Computed values

Q: What does TASK give for a Si dangling bond (backed by three Si, a centre of the Pb family) near the interface of SiO$_2$/Si(110) (1.0 Å deep in Si, measured from interface 1) (remark: one site in one model; one charge is only metastable; the same calculation in HSE06 failed its lab check)?
A: The E$_t$ − E$_v$ (+1/0), Si is -0.25 eV.